{"formula": "gallium aluminum nitride (GaAlN2)", "sg": "Pmn2_1", "case": "-4.5% biaxial strain in the (001) plane, other dimensions held", "xc": "DD-RSH-CAM", "computed min. direct gap [eV]": 5.463}